We ran HSE06 ΔSCF on r2SCAN geometries on hafnium replacing zirconium (Hf_{Zr}) in monoclinic zirconium dioxide (charge 0, atom: Zr with 7 O at 2.05 to 2.28 Å, 3.9 Å from the defect) (remark: such values missed their lab check, which had only other elements) and found that its Zr 3d binding energy shift with respect to the pristine bulk is -0.01 eV.